DFT results

[rev-vdW-DF2] the reaction Mo((CH3)3CN)2Cl2* → Mo((CH3)3CN)Cl2* + (CH3)3CN* on Mo(110) precovered with 3.4 C2H5 per nm², 1.75 nm² cell: Mo-N bond length in the transition state (breaking bond) = 2.98 Å, imaginary frequency of the transition state (magnitude, rigid slab) = 45 cm-1, transition-state net Bader charge of the adsorbate = -2.36 e, ZPVE correction to the forward barrier height = -0.01 eV